Q: What does r2SCAN+rVV10 give for the ligand transfer O* + SiF4 → O-SiF3* + F*, which hands F to a top Zn atom (originally bonded to 3 O) on bare wurtzite ZnO(10-10) (1.34 nm² cell) (remark: the saddle covers only a later part of the step)?
A: The interatomic F-Zn distance in the activated complex (bond made by the reaction) is 2.36 Å, the interatomic Si-O distance in the activated complex (bond made by the reaction) is 1.62 Å, the r(Si-F) at the TS, bond broken is 2.48 Å and the lower bound on the magnitude of the transition-state imaginary frequency is 103 cm-1.